formula, space group, system, theory, remark, result
wurtzite GaN, P6_3mc, "F_{i}-Si_{Ga} complex, charge 0, atom: N with 1 Si at 1.83 Å, 3 Ga at 1.95 to 2.09 Å and 1 F at 2.30 Å, 1.8 Å from the defect", HSE06 ΔSCF on r²SCAN geometries, such values missed their lab check, core-level N 1s binding-energy shift (relative to the perfect crystal) 0.07 eV
α-cristobalite SiO2(101) slab with single (Q3) silanols at a coverage of 4.9 nm⁻², -, "N atom (in C8H19MoN2; bonded to C and Mo; accepting an H bond from O; one of 2 alike) of the adsorbed product of the step O-Mo(NtBu)2(NMe2)* → O-MoH(NtBu)2* + MeN=CH2 (earlier: Mo(NtBu)2(NMe2)2 binds at O-H and loses NMe2 as HNMe2), areal coverage of 0.61 per square nanometer", PBEsol ΔSCF on r²SCAN+rVV10 geometries, not checked against measurements; the product may have lower forms, core-level N 1s binding-energy shift (relative to N bonded to C and Mo in gaseous Mo(NtBu)2(NMe2)2) 0.83 eV
BN, F-43m, "V_{B}-C_{N} complex, charge -2, atom: N with 3 B at 1.47 to 1.49 Å, 1.7 Å from the defect", PBEsol ΔSCF on r²SCAN geometries, such values missed their lab check, core-level N 1s binding-energy shift (relative to the perfect crystal) -3.53 eV
GaN/Si3N4 heterostructure formed on the polar surfaces of GaN, -, N atom (bonded to 3 Si at 1.63 to 1.80 Å; 3.8 Å from the defect's centre; 4.1 Å into the amorphous Si3N4 from the interface at the Ga face (0001) of GaN) at an N vacancy (charge -1; 5.5 Å into the amorphous Si3N4 from the interface at the Ga face (0001) of GaN) in a stack, r²SCAN ΔSCF on HSE06 geometries, atoms' shifts narrowly missed their lab check; one small model of the interface; includes a wider rearrangement of the stack; atoms move off their sites; a bond of the stack has broken, core-level N 1s binding-energy shift (relative to the same atom without the defect) -1.18 eV
bare W(110), -, "N atom (in C6H17N3Si; bonded to 2 C and Si) of reacted SiH(NMe2)3 (split into C6H18N3Si (on W) and H (on W)), coverage 0.88 per nm²", r²SCAN ΔSCF on r²SCAN+rVV10 geometries, not checked against measurements; other products may be lower; the hole is probably overscreened in this small cell, "core-level N 1s binding-energy shift (relative to N bonded to 2 C and Si in gaseous SiH(NMe2)3, after adding the adsorbate-free surface's work function) -0.29 eV; final-state (screening) part of the N 1s shift (relative to N bonded to 2 C and Si in gaseous SiH(NMe2)3, after adding the adsorbate-free surface's work function) -1.87 eV"
sinoite (Si2N2O), -, "V_{N}, charge -1, atom: N with 3 Si at 1.70 to 1.93 Å, 2.8 Å from the defect", PBEsol ΔSCF on r²SCAN geometries, such values missed their lab check, core-level N 1s binding-energy shift (relative to the perfect crystal) -1.49 eV
hydroxyl-covered (0001) face of alpha-Al2O3 bearing 15.3 bridged OH groups per square nanometre, -, "N atom (in C4H12N2Zr; bonded to 2 C and Zr; accepting an H bond from O; one of 2 alike) of the adsorbed product of the step O-H* + O-Zr(NMe2)3* → (O)2Zr(NMe2)2* + HNMe2 (earlier: Zr(NMe2)4 binds at O-H and loses NMe2 as HNMe2), areal coverage of 0.73 per square nanometer", HSE06 ΔSCF on r²SCAN+rVV10 geometries, not checked against measurements; the product may have lower forms, core-level N 1s binding-energy shift (relative to N bonded to 2 C and Zr in gaseous Zr(NMe2)4) -1.25 eV
"bare CoSi2(111), ending in a Si-Co-Si trilayer", -, "N atom (bonded to O and Co, and to Si and Co of the surface) of intact adsorbed Co(CO)3(NO), coverage 0.91 per nm²", PBEsol ΔSCF on r²SCAN+rVV10 geometries, "not checked against measurements; at best metastable, as a reacted form is lower", "core-level N 1s binding-energy shift (relative to N bonded to O and Co in gaseous Co(CO)3(NO), after adding the adsorbate-free surface's work function) -4.51 eV"
bare Cu(111) surface, -, "N atom (in C6H16NSi; bonded to 2 C and Si) of reacted SiH3(NiPr2) (split into C6H16NSi (on Cu) and H (on Cu)), areal coverage of 1.14 per square nanometer", r²SCAN ΔSCF on r²SCAN+rVV10 geometries, not checked against measurements; other products may be lower, "core-level N 1s binding-energy shift (relative to N bonded to 2 C and Si in gaseous SiH3(NiPr2), after adding the adsorbate-free surface's work function) -0.93 eV; initial-state part of the N 1s shift (relative to N bonded to 2 C and Si in gaseous SiH3(NiPr2), after adding the adsorbate-free surface's work function) 1.39 eV; final-state (screening) part of the N 1s shift (relative to N bonded to 2 C and Si in gaseous SiH3(NiPr2), after adding the adsorbate-free surface's work function) -2.32 eV"
Al0.25Ga0.75N/Si3N4 heterostructure formed on the polar surfaces of Al0.25Ga0.75N, -, N atom (bonded to 3 Si at 1.73 to 1.80 Å; 1.8 Å from the defect's centre; 1.7 Å into the amorphous Si3N4 from the interface at the N face (000-1) of Al0.25Ga0.75N) at a Si dangling bond (backed by three N) (charge +1; 0.6 Å into the amorphous Si3N4 from the interface at the N face (000-1) of Al0.25Ga0.75N) in a stack, PBEsol ΔSCF on HSE06 geometries, atoms' shifts narrowly missed their lab check; one small model of the interface; includes this model's interface dipole, core-level N 1s binding-energy shift (relative to the mean line inside the Al0.25Ga0.75N without the defect) 1.03 eV; initial-state part of the N 1s shift (relative to the mean line inside the Al0.25Ga0.75N without the defect) 0.52 eV; final-state (screening) part of the N 1s shift (relative to the mean line inside the Al0.25Ga0.75N without the defect) 0.51 eV
bare Rh(111) surface, -, "N atom (in C2CoNO3; bonded to O and Co) of reacted Co(CO)3(NO) (split into C2CoNO3 (on Rh) and CO (on Rh)), areal coverage of 1.01 per square nanometer", r²SCAN ΔSCF on r²SCAN+rVV10 geometries, not checked against measurements; other products may be lower, "core-level N 1s binding-energy shift (relative to N bonded to O and Co in gaseous Co(CO)3(NO), after adding the adsorbate-free surface's work function) -3.24 eV; initial-state part of the N 1s shift (relative to N bonded to O and Co in gaseous Co(CO)3(NO), after adding the adsorbate-free surface's work function) -0.09 eV; final-state (screening) part of the N 1s shift (relative to N bonded to O and Co in gaseous Co(CO)3(NO), after adding the adsorbate-free surface's work function) -3.15 eV"
bare RuAl(110), -, "N atom (in C2CoNO3; bonded to O and Co, and to Ru of the surface) of reacted Co(CO)3(NO) (split into C2CoNO3 (on Al and Ru) and CO (on Ru)), coverage 1.00 per nm²", RPBE ΔSCF on r²SCAN+rVV10 geometries, not checked against measurements; other products may be lower, "core-level N 1s binding-energy shift (relative to N bonded to O and Co in gaseous Co(CO)3(NO), after adding the adsorbate-free surface's work function) -3.71 eV"
clean NiSi(010) slab (Miller indices referred to the Pnma cell with b shortest), -, "N atom (bonded to 2 Si and 2 Ni of the surface) of reacted NF3 (split into N (on Ni and Si) and 3 × F (on Si)), areal coverage of 0.89 per square nanometer", r²SCAN ΔSCF on r²SCAN+rVV10 geometries, "not checked against measurements; the thin slab distorts; the surface is metastable, as it has a lower form; other products may be lower", "core-level N 1s binding-energy shift (relative to N bonded to 3 F in gaseous NF3, after adding the adsorbate-free surface's work function) -12.70 eV; initial-state part of the N 1s shift (relative to N bonded to 3 F in gaseous NF3, after adding the adsorbate-free surface's work function) -7.33 eV; final-state (screening) part of the N 1s shift (relative to N bonded to 3 F in gaseous NF3, after adding the adsorbate-free surface's work function) -5.37 eV"
β-Si3N4(0001) with 6.0 NH2 and 6.0 NH per nm², -, "N atom (in AlCl2H5HfN3; bonded to 2 H and Hf) of the adsorbed product of the step Hf-N-H* + AlCl3 → Hf-N-AlCl2* + HCl (earlier: HfCl4 binds at N-H and loses Cl as HCl, then NH3 replaces the grafted group's Cl with NH2, releasing HCl (three times)), coverage 0.67 per nm²", r²SCAN ΔSCF on r²SCAN+rVV10 geometries, not checked against measurements; the product may have lower forms, core-level N 1s binding-energy shift (relative to N bonded to 3 H in gaseous NH3) -4.77 eV; initial-state part of the N 1s shift (relative to N bonded to 3 H in gaseous NH3) -2.14 eV; final-state (screening) part of the N 1s shift (relative to N bonded to 3 H in gaseous NH3) -2.63 eV
Al2O3 on Si3N4 (both amorphous), -, N atom (bonded to 2 Si at 1.70 to 1.71 Å and 1 Al at 1.82 Å; 1.5 Å into the amorphous Si3N4 from the interface) in a stack, HSE06 ΔSCF, atoms' shifts narrowly missed their lab check; one small model of the interface, core-level N 1s binding-energy shift (relative to the mean line inside the amorphous Si3N4) 0.05 eV
bare (100)-oriented silicon surface with asymmetric dimers in a primitive (2×2) pattern, -, "N atom (in C9H24HfN3; bonded to 2 C and Hf, and to Si of the surface) of the adsorbed product of the step Hf(NEtMe)4 → Hf(NEtMe)3* + NEtMe*, areal coverage of 0.85 per square nanometer", HSE06 ΔSCF on r²SCAN+rVV10 geometries, not checked against measurements; the product may have lower forms, core-level N 1s binding-energy shift (relative to N bonded to 2 C and Hf in gaseous Hf(NEtMe)4) 1.65 eV